Simulation summary

According to HSE06-D3(BJ)//r2SCAN+rVV10, the ligand transfer F* + Si(CH3)3(NMe2) → NMe2* + SiF(CH3)3, which hands NMe2 to a top Si atom (originally bonded to 3 O and 1 F) on α-cristobalite SiO2(101) with 4.9 F per nm² (1.63 nm² cell) (remark: r2SCAN+rVV10 missed its lab check on barriers) has an activation energy from the adsorbed state of 1.21 eV, a transition-state energy relative to the separated reactants of 0.71 eV, an ETS − E_products(ads) of 1.60 eV and a maximum energy climb along the path through desorption, from any state to a later one of 1.21 eV.

At the rev-vdW-DF2//r2SCAN+rVV10 level, the reaction SiH3CH3(g) → SiH2CH3* + H* (dissociative adsorption) at two neighbouring top atoms (bare Si and bare Si) on Si(111) surface with its remaining dangling bonds terminated by H (slab model with a 1.15 nm² lateral cell) (remark: r2SCAN+rVV10 missed its lab check on barriers) shows an activation energy from the adsorbed state of 0.15 eV, a transition-state energy relative to the separated reactants of -0.36 eV, a reverse reaction barrier of 2.18 eV and an overall energy barrier (largest rise from any state to a later one) of 0.15 eV.

At the optB88-vdW//r2SCAN+rVV10 level, the reaction N-H* + MoCl5 → N-MoCl4* + HCl at a full inhibitor layer of dichlorodimethylsilane (bound by SiMe2Cl2 + H* → SiC2H6Cl* + HCl; 2.6 per nm²) on a-Si3N4 with 4.3 NH2/nm² and 4.3 NH/nm² (1.16 nm² of surface per supercell) (remark: not checked against measurements; from a constrained structure, not a true saddle; its edge-sharing tetrahedra may be unusually reactive; its electronic state is in doubt; one patch of a glass that a learned potential made; the slab has a lower form) shows an activation barrier from the adsorbed state of 1.05 eV.